Calculated properties

compound & symmetry & method & inverse screening length μ [Å⁻¹] \\
\hline
hexagonal Ga2S3 & P61 & a fit to the RPA's screening (on r2SCAN's bands) & 1.24 \\
RbAgHfSeS2 & P21/m & a fit to the RPA's screening (on r2SCAN's bands) & 1.25 \\
BaWS4 & P21/c & a fit to the RPA's screening (on r2SCAN's bands) & 1.22 \\
LaBN2 & P-1, #2 & a fit to the RPA's screening (on r2SCAN's bands) & 1.41 \\
Y7Bi3O10Cl10 & Pm & a fit to the RPA's screening (on r2SCAN's bands) & 1.34 \\
PtGe2Si3As2 & P-1, #2 & a fit to the RPA's screening (on r2SCAN's bands) & 1.27 \\
ordered Mg0.2Cd0.8O & I4/m, #87 & a fit to the RPA's screening (on r2SCAN's bands) & 1.43 \\
MgHg3S4 & I-42m & a fit to the RPA's screening (on r2SCAN's bands) & 1.20 \\